Calculated properties

a-InGaZnO4 at a low density of 4.75 g/cm³, H atom (no metal; nearest O at 2.91 and 3.33 Å; H at 0.747 Å) at an O vacancy with two H 3.0 Å away (charge +1; as H2; the missing O was bonded to 1 Ga and 2 Zn; the metals nearest to the vacant site are Ga at 1.8 Å, Zn at 2.6 Å, Zn at 2.8 Å, In at 3.1 Å and Ga at 3.7 Å) by HSE06 on r2SCAN geometries (remark: a learned potential made the glass; the structure isn't a minimum in HSE06; this form is never the stable one in HSE06) -> net s spin on the atom (in its PAW sphere) 0.001 electrons